DFT results

InGaZnO4 (R3m) with W on 6.25% of the Zn sites (7.7×10²⁰ cm⁻³), crystal with Ga and Zn in separate layers, periodic array of neutral dopants, at the undoped r2SCAN lattice, site symmetry 3m, no spin-orbit coupling | TASK on r²SCAN geometries (remark: not checked against measurements) | Fermi level above the conduction band edge (undoped host with as many electrons in rigid bands): 1.326 eV | density of states at the Fermi level (undoped host with as many electrons in rigid bands): 2.2e+21 per eV per cm³
heavily Te-doped Si3Ge (P-4m2) with 1.04% substitution on the Si sublattice (3.8×10²⁰ cm⁻³), ordered alloy, periodic neutral dopants, site beside 2 Si and 2 Ge, undoped r2SCAN lattice, site symmetry mm2, no SOC | TASK on r²SCAN geometries (remark: not checked against measurements; another form is close in energy, and other methods may prefer it) | Fermi level above the conduction band edge (undoped host with as many electrons in rigid bands): 0.456 eV | density of states at the Fermi level (undoped host with as many electrons in rigid bands): 4e+21 per eV per cm³